1. cubic Zr4Rh7Ga6 (Im-3m): r²SCAN unscreened free-carrier plasma energy ħω_p 3.08 eV, lowest plasmon frequency 15.21 eV, solar energy absorption of an opaque layer 44 %, visible light transmittance of a 10 nm film 14 %, mean ε2 over 800–2500 nm (interband only, no Drude term) 27
2. tetragonal Ca2ScPd4Sn3 (P-4m2): r²SCAN unscreened free-carrier plasma energy ħω_p 3.62 eV, lowest bare plasma energy over all polarisations 2.35 eV, lowest plasmon frequency 12.03 eV, −Re(ε)/Im(ε) at a wavelength of 633 nm 0.49, solar energy absorption of an opaque layer 40 %, visible light transmittance of a 10 nm film 43 %